LaMnSiN in P4/nmm, -3.6% uniaxial strain along [001] by PET-OMat-S (machine-learned potential) => strain energy E_s 12.76 meV/atom, longitudinal stress in uniaxial tension (+) or compression (−) -7.207 GPa
half-Heusler YNiBi, -2% biaxial strain in the (001) plane by PET-OMat-S+D3(BJ) (machine-learned potential) => V/N 21 A^3/atom
tetragonal ordered AlAs0.2Sb0.8 in #82 by DFT-r2SCAN => V/N 28 A^3/atom
tetragonal calcium indium oxide in #139 by DFT-PBEsol (remark: doubtful: the cell is unstable against strain in DFT) => elastic stiffness c11 237.8 GPa, elastic stiffness c12 43.44 GPa, elastic stiffness c13 87.00 GPa, elastic stiffness c33 335.9 GPa, elastic stiffness c44 -10.09 GPa